| Compound | Symmetry | System | Theory | Remark | Result |
|---|---|---|---|---|---|
| Ag<sub>3</sub>S<sub>2</sub>Se<sub>2</sub>V | Cmm2 | (201)-oriented surface, V termination above 2 S and, on the other side, 3 Ag termination above Se | r²SCAN+rVV10 | - | surface energy γ̄ (mean of top and bottom surfaces) 0.51 J/m^2; directionally averaged mean tensile surface stress f 0.2 N/m |
| LaCu<sub>0.25</sub>Al<sub>0.75</sub>O<sub>3</sub> | R-3c | random solid solution | HSE06 | - | theoretical band-gap energy 2.47 eV |
| CsHO | Pnma | V<sub>Cs</sub> defect | r²SCAN with HSE06 band edges | further charges may be stable | zero-phonon line for electron capture in charge state 0 3.89 eV; reorganization energy for electron capture by the q = 0 defect 1.58 eV; average vibrational quantum for electron capture by a centre of charge 0 111 meV; classical electron capture barrier for charge state 0 0.84 eV; free-to-bound emission peak (radiative electron capture, initial q = 0) 2.31 eV; PL FWHM (300 K, electron capture, initial charge 0) 1.00 eV |
| wurtzite OZn | P6<sub>3</sub>mc | Cu<sub>Zn</sub> defect | PBE0 | - | transition level ε(0/+) measured from the VBM 0.55 eV |